Simulation summary

DFT-PBEsol predicts that TiNiSi₂ (Pmn2₁) has a density of 5.326 g/cm3, a mean nearest-neighbour distance of 2.399 angstrom, a lattice parameter a of 3.785 angstrom, a length of lattice vector b of 5.429 angstrom, a lattice constant c of 4.938 angstrom and an average Ni-site bond length (7 nearest neighbors) of 2.408 angstrom.